Simulation summary

- La2FeTiSe6 [Fm-3m, no. 225]: DFT-PBEsol (remark: doubtful) magnetic moment 0.21 μB/atom
- MnNi6Zn [P4/mmm, no. 123]: DFT-PBEsol magnetic moment 0.68 μB/atom
- Ca2MnCrF10 [P-1, no. 2], at 6 GPa: DFT-PBEsol magnetic moment 0.50 μB/atom
- CaLaCo4As4 [P4/mmm, no. 123]: HSE12 magnetic moment 0.77 μB/atom
- B2 UAs: DFT (r2SCAN) magnetic moment 1.48 μB/atom
- Sr2FeMoSe6 [Fm-3m, no. 225]: LDA (VWN) magnetic moment 0.41 μB/atom
- MnRu5Sn6 [C2/m, no. 12]: hybrid DFT (HSE06) magnetic moment 0.59 μB/atom
- Mg2CoAs2O8 [P-1, no. 2]: AM05 magnetic moment 0.23 μB/atom
- CsCl-type PuSe: DFT (r2SCAN) magnetic moment 3.00 μB/atom
- Cr2VNb2N5 [P-1, no. 2], P-1-type ordering: DFT (r2SCAN) magnetic moment 0.70 μB/atom
- BaCo2Si [P6_3/mmc, no. 194]: DFT (LDA) magnetic moment 0.28 μB/atom
- YLuTi2O6 [P-3m1, no. 164], lattice parameters set to YLuAl2O6 values: DFT (r2SCAN) magnetic moment 0.04 μB/atom
- CrGa [Pm-3m, no. 221]: DFT-PBEsol magnetic moment 0.00 μB/atom
- TiMnTe4 [C2/m, no. 12]: DFT (r2SCAN) magnetic moment 0.56 μB/atom
- Fe4Co3Pt2 [Imm2, no. 44]: DFT (r2SCAN) magnetic moment 2.01 μB/atom
- Y3Fe2B2N3 [I4/mmm, no. 139], moments aligned ferromagnetically: DFT-PBEsol magnetic moment 0.24 μB/atom